Simulation summary

DD-r²SCAN predicts that Ga_Hf–V_O in ordered Hf0.5Zr0.5O2 (Pc, #7) (on the O site with 2 Hf + 1 Zr neighbours at a mean 2.11 Å, net spin 0 μB at charge +1 and 1 μB at charge 0, in a metastable form at charge +1) (remark: one charge is never the lowest (negative U); such values missed their lab check) has a Franck–Condon relaxation energy in charge state +1 after a vertical transition from charge state 0 of 1.52 eV, a Huang–Rhys S of the final charge state +1 after a vertical transition at the geometry of charge state 0 of 47, a ħΩ (charge +1, +1/0 configuration coordinate) of 28 meV, a Franck–Condon relaxation energy in charge state 0 after a vertical transition from charge state +1 of 1.20 eV, a Huang–Rhys S of the final charge state 0 after a vertical transition at the geometry of charge state +1 of 40 and a ħΩ (charge 0, +1/0 configuration coordinate) of 25 meV.
DD-r²SCAN gives Ca_Ga–V_O in β-Ga2O3 (C2/m, #12) (on the O site with 3 Ga neighbours at a mean 1.91 Å and the Ga site with 6 O neighbours at a mean 2.00 Å, net spin 0 μB at charge +1 and 1 μB at charge 0) (remark: one charge is never the lowest (negative U); from an extrapolated curve; such values missed their lab check) a Franck–Condon relaxation energy in charge state 0 after a vertical transition from charge state +1 of 2.45 eV.